Calculated properties

According to HSE06, Cs3Cd2Cl7 (I4/mmm) has a density of 3.724 g/cm³, a mean distance to the nearest neighbour of 2.865 Å, a lattice constant a of 5.313 Å, a lattice constant c of 27.54 Å and a mean distance from the Cs site to its first shell of neighbours of 3.685 Å.